Simulation summary

At the r2SCAN meta-GGA level, NaZr27Bi18N18 (P3m1) shows an energy of formation of -1.17 eV/atom.

According to r2SCAN meta-GGA, Mg2InN (P6_3/mmc, #194) has an energy of formation of -0.56 eV/atom.

At the DFT (PBEsol) level, ScTiGe (P4/nmm, #129) shows an energy of formation of -0.77 eV/atom.

According to r2SCAN meta-GGA, HfNi4Cu (P6_3mc, #186) has an energy of formation of -0.31 eV/atom.